Task: estimate the vdW-DF3-opt1 result for 4Hb-tantalum disulphide.
Answer: calculated Eg 0.00 eV

Q: What does HSE06 give for ordered Zr₀.₅Ti₀.₅N in C2/m?
A: The cell volume per atom is 10.6 Å3/atom.

Q: What does HSE06 give for BaIn2Te4 in I422?
A: The cell volume per atom is 38.3 Å3/atom.

Task: estimate the PBEsol result for In₂Zn₂CdO₆ in R3m (at 10 GPa).
Answer: cell volume per atom 12.6 Å3/atom

Q: What does SevenNet-0 (machine-learned potential) give for LaScGa4 in P6/mmm?
A: The formation energy is -0.62 eV per atom.

Q: What does HSE06 give for Cu3AgCl4 in I-42m (-0.8% biaxial strain in the (001) plane)?
A: The cell volume per atom is 21.8 Å3/atom.

Task: estimate the r2SCAN result for Ga₆P₂As₃Sb in P-4m2.
Answer: cell volume per atom 22.8 Å3/atom

Q: What does PBEsol give for Tl₂BaS₄ in Cccm?
A: The lowest q = 0 optical phonon frequency ν_opt (minus sign if imaginary) is 30.82 1/cm.